BaCaGe4O10 (space group P1)
functional: optB86b-vdW
calculated smallest direct gap: 2.500 eV

Na2CuAs (space group Cmcm), under uniaxial strain of +2% in the [001] direction, other dimensions fixed
functional: r²SCANh
calculated smallest direct gap: 1.454 eV
energy relative to the unstrained cell: 1.656 meV/atom
uniaxial stress, positive in tension: 1.240 GPa

Cs3F2Br (space group P-3m1), (10-10) in-plane biaxial strain of -4.5%, no out-of-plane cell relaxation
functional: HSE06
calculated smallest direct gap: 5.742 eV

PbTi2O5 (space group C2)
functional: GW (G0W0@PBEsol)
calculated smallest direct gap: 4.469 eV